| formula | case | functional | remark | metastable (+/0) donor level above the valence band [eV] |
|---|---|---|---|---|
| m-HfO2 | fluorine on the oxygen site paired with strontium on the hafnium site | DFT (r2SCAN) | the host may rearrange around F_O–Sr_Hf(+1) | 0.20 |